* Na8MnAs4 (space group Fd-3m, No. 227): PBE mean atomic volume 25 Å³/atom
* Ga2AlN3 (space group P3m1, No. 156): r²SCAN hole effective mass (harmonic mean over directions) 0.484 m_e
* Zn3CdF8 (space group Pm-3m, No. 221): PBEsol hole effective mass (harmonic mean over directions) 2.331 m_e
* Sr2TiPbO6 (space group Fm-3m, No. 225): revPBE electron effective mass 0.38 m_e
* SnSi3C2Ge2 (space group Cmm2): PBE mean atomic volume 17 Å³/atom
* AlGaAs2 (space group Cm, No. 8), ordered Cm structure with 44% unlike-atom pairs: PBEsol enthalpy of formation -0.4 eV atom⁻¹
* Ge5Se2Te3 (space group R-3m): PBEsol+SOC (remark: doubtful: it includes the strain energy of another functional's geometry) enthalpy of formation -0.1 eV atom⁻¹
* LiCo6N4 (space group P-6m2, No. 187): WC N(E) within ~0.4 eV of EF 0.870 states/eV per atom, spin polarisation of the electronic states near the Fermi level 0.98 %, highest spin moment of any atom 0.686 μB
* LaCoAl2 (space group Cmmm, No. 65), (001)-plane biaxial strain: +3%, cell clamped out of plane: PBE mean NN distance 2.705 angstrom, shortest bond length from Al to its first coordination sphere 2.473 angstrom, longest Al–neighbour distance in the first coordination sphere 2.740 angstrom
* Ag4In7Sn (space group P-43m, No. 215): PW91 enthalpy of formation 0.0 eV atom⁻¹
* Ge5STe4 (space group I4/mmm, No. 139): PBE mean atomic volume 26 Å³/atom
* In2SeS (space group P-6m2, No. 187): PBE+D3(BJ) electron effective mass 0.10 m_e
* ZnSiO3 (space group R32, No. 155), uniaxial strain ∥ [0001]: -3%: MACE-MPA-0 (machine-learned potential) E_strain 9.578 meV atom⁻¹, tension-positive uniaxial stress -11.07 GPa
* Sn2SeTe, sheet, on the lattice of Ge2SeTe: LDA (remark: doubtful: the cells may differ in a second way, such as a distortion that only some of them made, so their differences needn't come from the stated change) E_vac − EF 3.9 eV
* In2PAs (space group P3m1, No. 156), ordered P3m1 structure with 33% unlike-atom pairs: r2SCAN+rVV10 (remark: doubtful: it includes the strain energy of another functional's geometry) enthalpy of formation -0.3 eV atom⁻¹
* Li2CoSe2 (space group P-4m2, No. 115): MACE-MPA-0 (machine-learned potential) (remark: not the ground state) C44 8.31 GPa, Poisson's ratio (Voigt–Reuss–Hill average) 0.310, polycrystalline longitudinal elastic wave velocity vl 3.411 km/s, transverse acoustic velocity vT in polycrystalline form 1.790 km/s, elastic Debye temperature θD 219.0 K